DFT results

Task: estimate the DFT-r2SCAN result for cubic Zr₄O [Pm3̄m].
Answer: phonon-limited resistivity at 300 K 20.4 μΩ cm

Task: estimate the DFT-HSE06 result for tetragonal dibarium germanate (Ba₂GeO₄) [I4/mmm] (with the lattice vectors of Ba₂SnO₄).
Answer: theoretical band gap 3.58 eV